crystal  case  theory  result
vapor-phase SiHCl insertion into a bond of InF3 producing In(SiHClF)F2  -  ωB97X-D3(BJ)  In-F distance (broken bond, in the product) 3.38 Å; In-F Mayer bond order (broken bond, in the product) 0.00; In-Si distance (new bond in the product) 2.52 Å; In-Si Mayer bond order (new bond in the product) 0.89; Si-F distance (new bond in the product) 1.59 Å; Si-F Mayer bond order (new bond in the product) 1.13
gas-phase ligand-exchange reaction In(CH3)3 + SiF4 → In(CH3)2F + SiF3CH3  -  ωB97X-D3(BJ)  In-F distance (new bond in the first product) 1.98 Å; In-F Mayer bond order (new bond in the first product) 0.78; Hirshfeld charge on the In in the first product 0.68 e; Si-C distance (new bond in the second product) 1.83 Å; Si-C Mayer bond order (new bond in the second product) 1.18; Hirshfeld charge on the Si in the second product 0.59 e
encounter complex for gas-phase conversion of InF3 and SiH(CH3)3 into InHF2 and SiF(CH3)3 by ligand exchange  singlet  ωB97X-D3(BJ)  In-F distance (bond that the reaction breaks) 1.95 Å; In-F Mayer bond order (bond that the reaction breaks) 0.78; Si-H distance (bond that the reaction breaks) 1.56 Å; Si-H Mayer bond order (bond that the reaction breaks) 0.66; In-H distance (bond that the reaction forms) 1.96 Å; In-H Mayer bond order (bond that the reaction forms) 0.26